Simulation summary

rhombohedral platinum(IV) selenide (R3̄m, no. 166), sheet, layer count 5; hybrid DFT (HSE06); ionization potential 5.24 eV
Cs2PbSbH (P21/m), (010) surface, 9.3 Å film; PBEsol+D3(BJ); electron affinity 2.07 eV
tetragonal intermetallic MnPd₆Ni (P4/mmm, no. 123), silver-for-palladium substitution (Ag_Pd) (next to 2 Mn, 2 Ni and 8 Pd), site fraction 1/24; DFT (r2SCAN) (remark: doubtful: the cells may be in different spin or electronic states, so their differences needn't come from the stated change); substitution energy 0.04 eV
Mg4Pd2GaAl (P-6m2); BEEF-vdW; density of states within about 0.2 eV of the Fermi level 0.317 states/eV per atom
rhombohedral Br2 Sr2 Te1 (R3̄m, no. 166); HSE06+D3; theoretical band gap 3.69 eV
monoclinic Ru₈Ge (ruthenium germanide) (C2/m, no. 12); MACE-MPA-0 (machine-learned potential); volume 14.1 Å³ per atom
monoclinic intermetallic TaNi₄Ga (C2/m, no. 12), (010)-oriented surface, thickness t = 7.8 Å; hybrid DFT (HSE06); density of states within about 0.2 eV of the Fermi level 0.450 states/eV per atom
CaCu2Ga3 (P6/mmm), neutral Ca vacancy, 36-atom cell; hybrid DFT (HSE06); density of states within about 0.4 eV of the Fermi level 0.252 states/eV per atom